- tetragonal BaMgGe (P4/nmm): DFT-r2SCAN Wulff-averaged surface energy 0.52 J/m^2, fraction of the Wulff shape covered by the predominant {hkl} family 49 %, flatness of the Wulff construction 2.4, elongation of the crystal's equilibrium form 1, Wulff crystal sphericity 0.82, E_f of a 5 nm nanoparticle -0.507 eV atom⁻¹
- rhombohedral Zr4Au2C3 (R-3m): DFT-r2SCAN total magnetic moment per atom 0.00 Bohr magnetons per atom
- monoclinic Ta2Se (C2/m): DFT-r2SCAN total magnetic moment per atom 0.00 Bohr magnetons per atom
- tetragonal CsLaRu4As4 (P4/mmm): DFT-r2SCAN E_f -0.69 eV atom⁻¹
- monoclinic CuPaO3 (C2/m): DFT-r2SCAN modulus of rigidity (G) 18 GPa, elastic modulus (E) 49 GPa
- rhombohedral In2TeS (R3m): DFT-r2SCAN total magnetic moment per atom 0.00 Bohr magnetons per atom
- SrAg2SiSe4 (I222): DFT-HSE06 theoretical smallest valence-to-conduction band separation at the same k-point 1.34 eV
- tetragonal CuAlTe2 (I-42d): DFT-r2SCAN D_calc 5.24 g cm⁻³, formation energy with respect to competing phases -37 meV/atom, cohesive energy Ec 3.43 eV atom⁻¹; vs measured: density = 5.5 g/cm³ (chalcopyrite)
- HfNiAl (Imma): DFT-r2SCAN volume per atom 15.1 Å³ per atom
- trigonal KCo26Ni (P-3): DFT-r2SCAN total magnetic moment per atom 1.73 Bohr magnetons per atom
- triclinic ScTi3Sn7SbO16 (P1): DFT-r2SCAN bulk modulus 66 GPa
- Ni3PtN (Pm-3m): DFT-r2SCAN volume per atom 10.8 Å³ per atom
- Nb3MoBS4 (I4/mcm): DFT-r2SCAN volume per atom 29.2 Å³ per atom
- Li6MgTe4 (P-4m2), (101) surface: DFT-r2SCAN specific surface energy 0.36 J/m^2
- Ti10Si3B17 (Imma): DFT-r2SCAN specific surface energy of the easiest face in its most favourable termination 0.81 J/m^2, work function ϕ of the energetically favoured termination of the easiest-to-form crystal face 4.73 eV, Si fraction of the lowest-energy surface in top view 92 %
- monoclinic CsHf3ZrN5 (Pm): r²SCAN+rVV10 E_f -1.73 eV atom⁻¹